First-principles data

r2SCAN with hybrid band edges gives amorphous LaO$_{1.09}$N$_{0.27}$ on a GaN substrate (remark: a learned potential made the glass; this method failed a lab check: barrier for electrons) a conduction band offset (barrier for electrons) of 0.780 eV. r2SCAN+rVV10 with HSE06 band edges predicts that rhombohedral Sb(0001) on a trigonal Te(10$\bar{1}$0) substrate (remark: this method failed a lab check: a barrier's change between two metals on one substrate) has a φ$_{Bn}$ of 0.0728 eV and a φ$_{Bp}$ of 0.339 eV. r2SCAN+rVV10 with HSE06 band edges gives L21 Co$_2$FeAl(100) on a tetragonal SnF$_4$(001) substrate (remark: this method failed a lab check: a barrier's change between two metals on one substrate) a φ$_{Bn}$ of -0.0288 eV and a φ$_{Bp}$ of 5.57 eV. r2SCAN+rVV10 with HSE06 band edges predicts that fcc Ag(100) on a sodalite-type Ca$_4$Al$_6$O$_{13}$(100) substrate (remark: this method failed a lab check: a barrier's change between two metals on one substrate) has a φ$_{Bn}$ of 1.40 eV and a φ$_{Bp}$ of 4.20 eV.